Simulation summary

crystal  case  functional  remark  log10(net TOF / s⁻¹) at 150 °C, without competing reactions  log10(net TOF / s⁻¹) at 250 °C, without competing reactions  log10(net TOF / s⁻¹) at 350 °C, without competing reactions  log10(net TOF / s⁻¹) at 450 °C, without competing reactions
methylated a-SiO2 representing SiOCH, with surface densities of 2.8 nm⁻² for Si-CH3 and 1.4 nm⁻² for OH  reaction BuPO3H2 → O2P(OH)Bu* + H* (by O-H scission, opening one of the surface's Si-O bonds; BuPO3H2 = butylphosphonic acid), 1.45 nm² cell, gas at 10 Pa  transition-state theory on optB88-vdW//r2SCAN+rVV10  r2SCAN+rVV10 missed its lab check on sticking probabilities; a lower path may exist; one patch of a glass that a learned potential made; the product can fall back, so it assumes a further step that takes 1 s; the slab may have a lower form; with estimated vibrations  -8.9  -9.7  -10.8  -11.6